Calculated properties

MgZnO2 (Pmc21) with Zr on 12.5% of the Zn sites (2.6×10²¹ cm⁻³), ordered alloy, periodic array of neutral dopants, at the undoped r2SCAN lattice, site symmetry m / r2SCAN (remark: not checked against measurements; the host is distorted throughout the cell) / average bond length around Zr 2.066 Å / length of the shortest bond to zirconium 1.973 Å / longest Zr nearest-neighbor bond length 2.149 Å / shift of Zr away from its nominal lattice site 0.29 Å / mean undoped-host bond length at the substitution site 1.982 Å